DFT results

| Formula | Space group | Case | Functional | Remark | Ideal tensile strength (ITS, first local maximum in true stress) [GPa] |
|---|---|---|---|---|---|
| TiB2 | P6/mmm, #191 | AlB2-type structure, in tension along [2-1-10], other stresses relaxed | DFT (PBEsol) | the same calculation in r2SCAN missed its lab check; in r2SCAN an instability sets in before the peak | 78.0 |